Computed values

formula & functional & remark & result \\
\hline
TiGe$_{2}$(111) on top of NiS(11-20) & r2SCAN+rVV10 & - & interfacial work of separation 1.72 J/m^2; minimum distance across the interface d$_{min}$ 2.28 Å; contact potential -1.20 eV \\
C2/c SrGa4O7(100) on Pnnm RuAs2(010) & r2SCAN+rVV10 & - & interfacial work of separation 1.38 J/m^2; minimum distance across the interface d$_{min}$ 1.90 Å; interface dipole Δ 0.153 eV \\
NiAl(110)/TiC(001) stack & r2SCAN+rVV10 & - & interfacial work of separation 2.33 J/m^2; adhesion work (no more than twice the surface energy of the metal) 2.33 J/m^2; wetting angle θ 80.5 degrees; interface spacing 1.97 Å \\
Pm-3m LaZn(100) on C2/c NdNbO4(110) & r2SCAN+rVV10 & this method failed a lab check: work of separation & interfacial work of separation 1.46 J/m^2 \\
Y$_{5}$Si$_{3}$(0001) on top of TaN(10-10) [P-6m2] & r2SCAN+rVV10 & - & interfacial work of separation 1.88 J/m^2; minimum distance across the interface d$_{min}$ 2.24 Å; contact potential -3.10 eV \\
Ti$_{3}$AlN(110) on top of Ir$_{3}$Si(110) & r2SCAN+rVV10 & - & interfacial work of separation 6.64 J/m^2; minimum distance across the interface d$_{min}$ 2.37 Å; contact potential -1.42 eV \\
Fm-3m AgBr(111) on R3m InSe(0001) & r2SCAN+rVV10 & - & interfacial work of separation 0.338 J/m^2; minimum distance across the interface d$_{min}$ 2.64 Å; interface dipole Δ 1.53 eV \\
Nb$_{3}$B$_{2}$(111) on top of Ru(10-10) & r2SCAN+rVV10 & - & interfacial work of separation 5.92 J/m^2; minimum distance across the interface d$_{min}$ 2.07 Å; contact potential -0.724 eV \\